Ba2P in Fd-3m, (001) slab, 9.8 Å thick film by r2SCAN => surface energy 0.32 J m-2
Pb3TeO4I2 in Amm2, (010) surface, 8.6 Å film by r2SCAN => surface energy 0.51 J m-2
Ti2SnN in R3m, (11-20) surface, 7.7 Å film by HSE06 (remark: doubtful: it includes the strain energy of another functional's geometry) => surface energy 1.48 J m-2
RuB in Immm, (010) slab, 4.9 Å thick film by vdW-DF3-opt2 (remark: doubtful: it includes the strain energy of another functional's geometry) => surface energy 3.40 J m-2